{"compound": "Si₃N₄ with an overlayer of SiO₂", "system": "mean line of the regular N atoms inside the amorphous Si3N4 in a stack", "method": "HSE06 ΔSCF", "remark": "one small model of the interface", "N 1s BE vs. amorphous Si₃N₄ VBM (calibrated to one measured line) [eV]": 395.91}
{"compound": "bare β-Si3N4(0001)", "system": "surface N atom (bonded to H and 2 Si; donating an H bond to O; 0.3 Å below the adsorbate-free surface's top heavy atom) beside reacted acetylacetone (enol) (split into C5H7O2 (on N and Si) and H (on N)), coverage 0.67 per nm²", "method": "r²SCAN ΔSCF on r²SCAN+rVV10 geometries", "remark": "its lab check passed, but had no case like this; the surface is metastable, as it has a lower form; other products may be lower", "N 1s XPS binding energy referred to the vacuum level of the surface before adsorption and calibrated to a single measured peak [eV]": 403.11, "ΔBE(N 1s) vs. the substrate peak [eV]": 0.48, "initial-state contribution to the N 1s core-level shift relative to the substrate peak [eV]": -0.13, "final-state contribution to the N 1s core-level shift relative to the substrate peak [eV]": 0.61}
{"compound": "bare (110)-oriented tungsten surface", "system": "N atom (bonded to C and N, and to W of the surface) of intact adsorbed 1,2,4-triazole, coverage 0.88 per nm²", "method": "PBEsol ΔSCF on r²SCAN+rVV10 geometries", "remark": "its lab check passed, but had no case like this", "nitrogen 1s electron binding energy below the Fermi level after calibration against a single experimental peak [eV]": 398.92}
{"compound": "AlN(101̄0) surface with every topmost Al capped by one OH and every topmost N by one H", "system": "N atom (in C6H18HfN3; bonded to 2 C and Hf; one of 3 alike) of the adsorbed product of the step O-H* + Hf(NMe2)4 → O-Hf(NMe2)3* + HNMe2, coverage 1.08 per nm²", "method": "PBEsol ΔSCF on r²SCAN+rVV10 geometries", "remark": "its lab check passed, but had no case like this; the surface is metastable, as it has a lower form; the product may have lower forms", "N 1s XPS binding energy referred to the vacuum level of the surface before adsorption and calibrated to a single measured peak [eV]": 401.98, "ΔBE(N 1s) vs. the substrate peak [eV]": 0.11}
{"compound": "hydroxylated m-HfO₂(1̄11) slab with 2.3 singly coordinated and 2.3 bridge-bonded OH groups per nm² of surface", "system": "N atom (in C8H21HfN2O; bonded to 2 C and Hf) of the adsorbed product of the step O-Hf(NEt2)3* + H2O → O-Hf(NEt2)2(OH)* + HNEt2 (earlier: Hf(NEt2)4 binds at O-H and loses NEt2 as HNEt2), coverage 0.76 per nm²", "method": "PBEsol ΔSCF on r²SCAN+rVV10 geometries", "remark": "its lab check passed, but had no case like this; the product may have lower forms", "N 1s XPS binding energy referred to the vacuum level of the surface before adsorption and calibrated to a single measured peak [eV]": 402.74}
{"compound": "bare (110)-oriented molybdenum surface", "system": "N atom (in CH3N; bonded to C, and to 3 Mo of the surface) of the adsorbed product of the step NMe2* → NMe* + CH3* (earlier: NMe2 is adsorbed alone), coverage 0.89 per nm²", "method": "r²SCAN ΔSCF on r²SCAN+rVV10 geometries", "remark": "its lab check passed, but had no case like this; the product may have lower forms", "nitrogen 1s electron binding energy below the Fermi level after calibration against a single experimental peak [eV]": 397.30}
{"compound": "clean TiN(100) surface", "system": "N atom (bonded to 2 H and C, and to Ti of the surface) of intact adsorbed aniline, coverage 0.86 per nm²", "method": "PBEsol ΔSCF on r²SCAN+rVV10 geometries", "remark": "its lab check passed, but had no case like this", "nitrogen 1s electron binding energy below the Fermi level after calibration against a single experimental peak [eV]": 401.12, "ΔBE(N 1s) vs. the substrate peak [eV]": 3.68}
{"compound": "metal-insulator-metal stack of monoclinic (010) ZrO₂ with (001) TiN electrodes and an additional oxygen dose of 5.5 × 10¹⁴ atoms/cm²", "system": "N atom (bonded to 6 Ti at 2.09 to 2.15 Å; 4.3 Å into the electrode from the electrode's outer plane) in a stack", "method": "PBEsol ΔSCF on r²SCAN geometries", "remark": "atoms' shifts narrowly missed their lab check; one small model of the interface", "N 1s CEBE (zero at EF, scale calibrated to one measured line) [eV]": 397.40, "ΔEB(N 1s) relative to the mean line inside the electrode [eV]": 0.00, "N 1s XPS shift (initial-state part, referenced to the average peak position inside the electrode) [eV]": 0.00, "screening part of the N 1s XPS chemical shift, measured from the mean peak position inside the electrode [eV]": 0.00}
{"compound": "pristine CoSi₂(111) terminated by a complete Si–Co–Si triple layer", "system": "N atom (bonded to H, C and Si, and to Si of the surface) of intact adsorbed SiH2(NHtBu)2, coverage 0.91 per nm²", "method": "RPBE ΔSCF on r²SCAN+rVV10 geometries", "remark": "its lab check passed, but had no case like this; at best metastable, as a reacted form is lower", "nitrogen 1s electron binding energy below the Fermi level after calibration against a single experimental peak [eV]": 399.15}
{"compound": "amorphous HfO2 between TiN(001) electrodes with 5.2 more O per nm²", "system": "N atom (bonded to 5 Ti at 2.01 to 2.12 Å; 3.0 Å from the defect's centre; 2.2 Å into the electrode from the electrode's outer plane) at F on N's site (in the electrode's outer plane) in a stack", "method": "PBEsol ΔSCF on r²SCAN geometries", "remark": "atoms' shifts narrowly missed their lab check; one small model of the interface; the stack has a lower, rebuilt form; includes a wider rearrangement of the stack; atoms move off their sites", "N 1s CEBE (zero at EF, scale calibrated to one measured line) [eV]": 396.87, "ΔEB(N 1s) relative to the electrode-interior average without the defect [eV]": -0.62, "N 1s binding energy shift due to initial-state effects, relative to the line averaged over the electrode interior before the defect is introduced [eV]": -0.58, "total minus initial-state N 1s core-level shift, both measured from the mean line inside the electrode in the defect-free model [eV]": -0.04}
{"compound": "non-crystalline SiO₂ carrying 4.1 OH per nm² of surface", "system": "N atom (in NH2; bonded to 2 H, and to O of the surface; accepting an H bond from O) of reacted NH (turned into NH2 (with H from the slab, on O)), coverage 0.69 per nm²", "method": "PBEsol ΔSCF on r²SCAN+rVV10 geometries", "remark": "its lab check passed, but had no case like this; one small patch, and a learned potential made the glass; the surface is metastable, as it has a lower form; other products may be lower", "N 1s XPS binding energy referred to the vacuum level of the surface before adsorption and calibrated to a single measured peak [eV]": 407.01}
{"compound": "gaseous tris(diethylamido)aluminium (Al(NEt2)3)", "system": "N atom (bonded to 2 C and Al; one of 3 alike), isolated molecule", "method": "PBEsol ΔSCF on r²SCAN+rVV10 geometries", "remark": "its lab check passed, but lacked some of these elements", "N 1s binding energy (referenced to the vacuum level, calibrated to one measured line) [eV]": 403.18, "N 1s CLS relative to N coordinated to 3 H in an isolated NH₃ molecule [eV]": -2.34}
{"compound": "Ru(0001), with a full layer of H in fcc hollows", "system": "N atom (bonded to 2 C) of intact adsorbed 1,2,4-triazole, coverage 0.99 per nm²", "method": "r²SCAN ΔSCF on r²SCAN+rVV10 geometries", "remark": "its lab check passed, but had no case like this; a charge-transfer final state, so the main line may lie higher", "nitrogen 1s electron binding energy below the Fermi level after calibration against a single experimental peak [eV]": 399.08}
{"compound": "Si(100)-(2×1) with one NH₂ and one H coadsorbed on each dimer in a non-alternating arrangement along the row", "system": "surface N atom (bonded to 2 H, and to Si of the adsorbate; donating an H bond to Cl, donating an H bond to N; 1.4 Å above the adsorbate-free surface's top heavy atom) beside reacted SiH2Cl2 (split into ClH4NSi (with NH2 from the slab, with no bond to the surface) and Cl (on Si)), coverage 0.85 per nm²", "method": "HSE06 ΔSCF on r²SCAN+rVV10 geometries", "remark": "its lab check passed, but had no case like this; other products may be lower", "N 1s XPS binding energy referred to the vacuum level of the surface before adsorption and calibrated to a single measured peak [eV]": 402.74}
{"compound": "pristine (0001) facet of α-phase Al₂O₃", "system": "N atom (bonded to 2 C and Si, and to Al of the surface; one of 2 alike) of intact adsorbed SiH2(NEt2)2, coverage 0.73 per nm²", "method": "HSE06 ΔSCF on r²SCAN+rVV10 geometries", "remark": "its lab check passed, but had no case like this; partly dissociated, with a bond stretched by over 18%", "N 1s XPS binding energy referred to the vacuum level of the surface before adsorption and calibrated to a single measured peak [eV]": 403.48}
{"compound": "Ir(111), with a quarter layer of O in fcc hollows (2×2)", "system": "N atom (bonded to 2 C and Sn; one of 2 alike) of intact adsorbed Sn(NMe2)4, coverage 0.98 per nm²", "method": "r²SCAN ΔSCF on r²SCAN+rVV10 geometries", "remark": "its lab check passed, but had no case like this; partly dissociated, with a bond stretched by over 18%", "nitrogen 1s electron binding energy below the Fermi level after calibration against a single experimental peak [eV]": 397.24}
{"compound": "bare (111)-oriented copper surface", "system": "N atom (bonded to 2 H, and to 2 Cu of the surface) of intact adsorbed NH2, coverage 1.14 per nm²", "method": "PBEsol ΔSCF on r²SCAN+rVV10 geometries", "nitrogen 1s electron binding energy below the Fermi level after calibration against a single experimental peak [eV]": 397.65}
{"compound": "orthorhombic Hf0.5Zr0.5O2 between TiN(111) electrodes", "system": "added N atom (bonded to 3 Ti at 2.08 to 2.27 Å and 2 Hf at 2.14 to 2.30 Å; 1.4 Å outside the electrode's outer plane that the polarization points away from) at N on O's site (1.4 Å outside the electrode's outer plane that the polarization points away from) in a stack", "method": "r²SCAN ΔSCF", "remark": "atoms' shifts narrowly missed their lab check; one small model of the interface; the stack's own moments are left out", "N 1s CEBE (zero at EF, scale calibrated to one measured line) [eV]": 396.86, "ΔEB(N 1s) relative to the electrode-interior average without the defect [eV]": -0.20}
{"compound": "pristine C54 TiSi₂(001)", "system": "N atom (in C8H24N4Ta; bonded to 2 C and Ta, and to Ti of the surface; one of 2 alike) of reacted Ta(NMe2)5 (split into C8H24N4Ta (on Si and Ti) and C2H6N (on Ti)), coverage 0.64 per nm²", "method": "r²SCAN ΔSCF on r²SCAN+rVV10 geometries", "remark": "its lab check passed, but had no case like this; the thin slab distorts; the surface is metastable, as it has a lower form; other products may be lower", "nitrogen 1s electron binding energy below the Fermi level after calibration against a single experimental peak [eV]": 398.26}
{"compound": "bare NiAl(110)", "system": "N atom (bonded to 2 H and N) of intact adsorbed N2H4, coverage 1.08 per nm²", "method": "PBEsol ΔSCF on r²SCAN+rVV10 geometries", "remark": "its lab check passed, but had no case like this", "nitrogen 1s electron binding energy below the Fermi level after calibration against a single experimental peak [eV]": 399.75}